Computed values

Calculations on C6H18O6P3RuS6 (space group C2/c) with r2SCAN+rVV10 yield a Ru 4d PDOS per atom integrated over occupied states of 6.9, a normalized first moment of the occupied Ru 4d projected density of states about the VBM of -2.09 eV, a H 1s PDOS per atom integrated over occupied states of 0.6, a normalized first moment of the occupied H 1s projected density of states about the VBM of -6.01 eV, a C 2p PDOS per atom integrated over occupied states of 3.0 and a normalized first moment of the occupied C 2p projected density of states about the VBM of -6.63 eV.

With DFT-HSE06, we obtain for Cs2PbGeBr6 (space group Fm-3m) a calculated energy band gap of 1.49 eV.